Simulation summary

ZrPd15Sn4 (#123) / r2SCAN meta-GGA / ρλ along the worst axis 71.3 ×10⁻¹⁶ Ω m²
Tl2ThPuSe4 (P2/m) / r²SCAN+rVV10 / thorium electric field gradient (Vzz) 9.30 ×10²¹ V/m² / (Vxx − Vyy)/Vzz at the Th site 0.76 / Th quadrupolar coupling constant CQ (absolute value) 699 MHz / highest zero-field quadrupole resonance frequency of the Th nuclei 192 MHz
Mg2HfRh5B2 (P4/mbm) / r2SCAN meta-GGA / interband ε2 averaged over 800–2500 nm 34
Y2PtAl3 (R-3m) / r2SCAN meta-GGA / bulk modulus K 105 GPa
PuP (Fm-3m) / r2SCAN meta-GGA / ρ 9.74 g/cm³ [experiment: density = 9.87 g/cm³ (fcc)]
RhIrO4 (#109) / r2SCAN meta-GGA / occupation n_4d per Rh atom 7.1 / EF-referenced center of mass of the occupied Rh 4d partial DOS -3.45 eV / occupation n_5d per Ir atom 6.6 / EF-referenced center of mass of the occupied Ir 5d partial DOS -4.03 eV / occupation n_2p per O atom 4.8 / EF-referenced center of mass of the occupied O 2p partial DOS -5.13 eV
La4Ag3Zn (#25) / r2SCAN meta-GGA (remark: metallic, and in good metals electrons carry most of the heat) / bulk/shear modulus ratio 5.54 / longitudinal wave speed cL 2.95 km s⁻¹ / transverse sound velocity 1.13 km s⁻¹ / average elastic wave velocity vm 1.28 km s⁻¹ / Debye temp. 125 K / minimum lattice thermal conductivity 0.31 W/m-K
Co7(TeO3)4Br6 (#15) / r²SCAN+U / bulk/shear modulus ratio 2.00 / longitudinal wave speed cL 3.38 km s⁻¹ / transverse sound velocity 1.85 km s⁻¹ / average elastic wave velocity vm 2.06 km s⁻¹ / Debye temp. 231 K / minimum lattice thermal conductivity 0.56 W/m-K
K2ZrGe2O6 (#12) / r²SCAN shifted to the HSE06 gap / lowest photon energy with direct absorption coefficient α_dir ≥ 1 μm⁻¹ 5.07 eV / calculated blueshift of the absorption onset from the bandgap 0.26 eV / lowest photon energy with direct absorption coefficient α_dir ≥ 10 μm⁻¹ 5.64 eV / direct absorption coefficient at 589 nm 0.00 per μm / ideal solar cell efficiency η (thickness L = 0.5 μm, direct absorption) 0.0 %
SrNiGe2Si (I4mm) / r2SCAN meta-GGA / interband ε2 averaged over 800–2500 nm 30
YRu2P2 (I4/mmm) / r2SCAN meta-GGA (remark: metallic, and in good metals electrons carry most of the heat) / carrier thermal conductivity at 300 K according to the Wiedemann–Franz law 35 W/m-K / bulk/shear modulus ratio 1.59 / longitudinal wave speed cL 6.46 km s⁻¹ / transverse sound velocity 3.77 km s⁻¹ / average elastic wave velocity vm 4.19 km s⁻¹ / Debye temp. 499 K / minimum lattice thermal conductivity 1.3 W/m-K
La2Pd3ZnAs4 (#115) / r2SCAN meta-GGA / average QTAIM atomic volume of La 22.1 Å^3 / average QTAIM atomic volume of Pd 19.1 Å^3 / average QTAIM atomic volume of Zn 14.7 Å^3 / average QTAIM atomic volume of As 20.6 Å^3
Pd4AuGaP (#123) / r2SCAN meta-GGA / D(EF) with spin-orbit interaction 0.30 per eV per atom
Sr3Rh7Sn2 (#166) / r2SCAN meta-GGA / ρλ along the worst axis 22.3 ×10⁻¹⁶ Ω m²
Pd3S4 (Fd-3m) / r2SCAN meta-GGA / mean atoms-in-molecules (AIM) charge on Pd 0.48 e / mean atoms-in-molecules (AIM) charge on S -0.36 e
YIrZn (#189) / r2SCAN meta-GGA / yttrium electric field gradient (Vzz) -3.14 ×10²¹ V/m² / (Vxx − Vyy)/Vzz at the Y site 0.68 / zinc electric field gradient (Vzz) -2.11 ×10²¹ V/m² / (Vxx − Vyy)/Vzz at the Zn site 0.68 / Zn quadrupolar coupling constant CQ (absolute value) 6.22 MHz / highest zero-field quadrupole resonance frequency of the Zn nuclei 1.74 MHz
Ca3Mg7Cu2 (#166) / r2SCAN meta-GGA / copper electric field gradient (Vzz) -0.69 ×10²¹ V/m² / (Vxx − Vyy)/Vzz at the Cu site 0.00 / Cu quadrupolar coupling constant CQ (absolute value) 3.65 MHz / highest zero-field quadrupole resonance frequency of the Cu nuclei 1.83 MHz
Ba2SrTi2O7 (I4/mmm) / r2SCAN meta-GGA / Sr quadrupolar coupling constant CQ (absolute value) 4.29 MHz / highest zero-field quadrupole resonance frequency of the Sr nuclei 0.714 MHz / titanium electric field gradient (Vzz) -2.48 ×10²¹ V/m² / (Vxx − Vyy)/Vzz at the Ti site 0.00 / Ti quadrupolar coupling constant CQ (absolute value) 14.8 MHz / highest zero-field quadrupole resonance frequency of the Ti nuclei 3.18 MHz
Pd6CuZn (#123) / r2SCAN meta-GGA / ρλ along the worst axis 7.07 ×10⁻¹⁶ Ω m²
VF3·2H2O (#14) / r²SCAN+U+rVV10 shifted to the HSE06 gap / n∞ 1.51 / high-frequency dielectric constant ε∞ 2.28 / index of refraction at 589 nm 1.52 / long-wavelength birefringence 0.048 / birefringence Δn at 589 nm 0.048 / Abbe no. 65
Ba8PtO2 (#12) / r²SCAN+rVV10 / average QTAIM atomic volume of Ba 56.6 Å^3 / average QTAIM atomic volume of Pt 47.7 Å^3 / average QTAIM atomic volume of O 19.3 Å^3
NaUBr5 (#15) / r²SCAN+U / mean atoms-in-molecules (AIM) charge on Na 0.89 e / mean atoms-in-molecules (AIM) charge on U 2.26 e / mean atoms-in-molecules (AIM) charge on Br -0.63 e
LaZrIr2Zn (#119) / r2SCAN meta-GGA / interband part of Im ε(ω) at a photon energy of 0.5 eV 70 / interband part of Im ε(ω) at a photon energy of 0.75 eV 45 / interband part of Im ε(ω) at a photon energy of 1 eV 37 / interband part of Im ε(ω) at a photon energy of 1.25 eV 25 / interband part of Im ε(ω) at a photon energy of 1.5 eV 17 / interband part of Im ε(ω) at a photon energy of 2 eV 25
SrCa2YPd (P4/mmm) / r2SCAN meta-GGA / ΔEf -0.27 eV atom⁻¹